Computed values

With DFT-PBEsol, we obtain for CrN (space group P63/mmc) (on the lattice of MoN) (remark: doubtful) a DOS within ~0.2 eV of E$_F$ of 0.920 states/eV per atom.
With DFT-PBE, we obtain for hafnium monosilicide (space group Cmmm, #65) (in the unit cell of TiSi) a DOS within ~0.2 eV of E$_F$ of 0.321 states/eV per atom, a Fermi-surface average of v$_F$ of 6.800 10⁵ m/s, a Voigt–Reuss–Hill shear modulus of 92.65 GPa, an isotropic Young's modulus in the Voigt–Reuss–Hill (VRH) scheme of 246.8 GPa, a polycrystalline Poisson's ratio ν (Hill average) of 0.332 and a polycrystalline longitudinal sound velocity of 5.598 km/s.
With DFT (LDA), we obtain for PtNi$_3$Si$_4$ (space group Pm, #6) (at a pressure of 7.5 GPa) a DOS within ~0.2 eV of E$_F$ of 0.253 states/eV per atom.
With revPBE, we obtain for NaYBi6 (space group P4/mmm) (-1% biaxial strain in the (001) plane) (remark: doubtful: it relaxed to a cell whose proportions differ from the given one's by over 8%) a DOS within ~0.2 eV of E$_F$ of 0.500 states/eV per atom, a total energy per atom referenced to zero strain of 0.650 meV/atom and a direction-averaged in-plane stress σ$_{ip}$ (positive for tension) of -0.165 GPa.
With vdW-DF-C09, we obtain for ReRh (space group P4/mmm) (-1% uniaxial strain along [110]) a DOS within ~0.2 eV of E$_F$ of 0.908 states/eV per atom, a Fermi-surface average of v$_F$ of 5.324 10⁵ m/s, a total energy per atom referenced to zero strain of 1.557 meV/atom and an axial stress under uniaxial loading (tensile positive) of -3.602 GPa.
Calculations on BaFe$_2$PbO$_6$ (space group P4/mmm, #123) ((001) in-plane biaxial strain of -0.8%) with DFT-r2SCAN (remark: doubtful) yield a DOS within ~0.2 eV of E$_F$ of 0.178 states/eV per atom and a spin polarization near the Fermi level of 21.66 %.
Calculations on dhcp palladium with TPSS yield a DOS within ~0.2 eV of E$_F$ of 2.176 states/eV per atom, a Fermi-surface average of v$_F$ of 2.338 10⁵ m/s and an energy relative to fcc of 10.82 meV/atom.
With DFT-PBEsol, we obtain for MnFeCo6 (space group P4/mmm) (-1.6% biaxial strain in the (110) plane) (remark: doubtful) a DOS within ~0.2 eV of E$_F$ of 1.298 states/eV per atom, a spin polarization near the Fermi level of -31.56 %, a maximum local spin moment of 2.429 Bohr magnetons, a total energy per atom referenced to zero strain of 8.240 meV/atom and a direction-averaged in-plane stress σ$_{ip}$ (positive for tension) of -7.841 GPa.
Calculations on AgIn (space group C2/m, #12) with SCAN yield a DOS within ~0.2 eV of E$_F$ of 0.302 states/eV per atom and a Fermi-surface average of v$_F$ of 12.58 10⁵ m/s.
With MS2, we obtain for titanium mononitride (remark: doubtful) a DOS within ~0.2 eV of E$_F$ of 0.408 states/eV per atom.
Calculations on TaSi$_3$C$_2$Ge$_2$ (space group P3m1, #156) (at a pressure of 12 GPa) with DFT-r2SCAN yield a DOS within ~0.2 eV of E$_F$ of 0.342 states/eV per atom.
Calculations on SnSrNb$_2$O$_6$ (space group P4/mmm, #123) with DFT-PBE yield a DOS within ~0.2 eV of E$_F$ of 0.351 states/eV per atom.
Calculations on VWCN (space group R3m, #160) ([0001] axis strained uniaxially by +2%) with DFT-PBEsol yield a DOS within ~0.2 eV of E$_F$ of 0.429 states/eV per atom, a Fermi-surface average of v$_F$ of 4.628 10⁵ m/s, a total energy per atom referenced to zero strain of 3.842 meV/atom and an axial stress under uniaxial loading (tensile positive) of 6.609 GPa.
Measurements on unstrained FeCl2 (CdCl2 type, R-3m) find an ordered moment of 4.5 μB (for Fe, extrapolated to 0 K). With rev-vdW-DF2, we obtain for CdI2-type iron(II) chloride ((0001) in-plane biaxial strain of -3%) a DOS within ~0.2 eV of E$_F$ of 0.713 states/eV per atom, a Fermi-surface average of v$_F$ of 1.700 10⁵ m/s, a spin polarization near the Fermi level of -100 %, a maximum local spin moment of 3.479 Bohr magnetons, a total energy per atom referenced to zero strain of 11.49 meV/atom and a direction-averaged in-plane stress σ$_{ip}$ (positive for tension) of -2.984 GPa.
Calculations on TiWCu$_2$ (space group Pmm2, #25) (in the unit cell of TiTaCu$_2$) with optB86b-vdW yield a DOS within ~0.2 eV of E$_F$ of 0.839 states/eV per atom and a Fermi-surface average of v$_F$ of 3.642 10⁵ m/s.
Calculations on WGa$_4$ (space group Immm, #71) with DFT-PBEsol yield a DOS within ~0.2 eV of E$_F$ of 0.376 states/eV per atom.
With DFT-PBE, we obtain for CoCuIn (space group P3m1, #156) ((0001) in-plane biaxial strain of -1%) a DOS within ~0.2 eV of E$_F$ of 0.730 states/eV per atom.
Calculations on In$_5$Sn (space group R32, #155) (in the unit cell of Hg$_5$Sn) with optB88-vdW yield a DOS within ~0.2 eV of E$_F$ of 0.490 states/eV per atom.
With r2SCAN+rVV10, we obtain for GeIn$_2$S$_2$Te$_2$ (space group Imm2, #44) a DOS within ~0.2 eV of E$_F$ of 0.242 states/eV per atom.
With DFT-r2SCAN, we obtain for HfTa$_2$Nb$_2$C$_5$ (space group R3m, #160) a DOS within ~0.2 eV of E$_F$ of 0.274 states/eV per atom.
Calculations on Ca2N (space group R-3m) with DFT (LDA) yield a DOS within ~0.2 eV of E$_F$ of 0.300 states/eV per atom and a Fermi-surface average of v$_F$ of 4.544 10⁵ m/s.
With DFT (LDA), we obtain for MoGeSi (space group I4mm, #107) a DOS within ~0.2 eV of E$_F$ of 0.134 states/eV per atom.
Calculations on TiPtSe$_4$ (space group P$\bar{3}$m1, #164) with DFT-r2SCAN yield a DOS within ~0.2 eV of E$_F$ of 0.218 states/eV per atom.
Calculations on BaGa$_2$H$_2$ (space group P$\bar{3}$m1, #164) ([0001] axis strained uniaxially by +1.5%) with DFT-r2SCAN yield a DOS within ~0.2 eV of E$_F$ of 0.047 states/eV per atom, a total energy per atom referenced to zero strain of 0.600 meV/atom and an axial stress under uniaxial loading (tensile positive) of 0.868 GPa.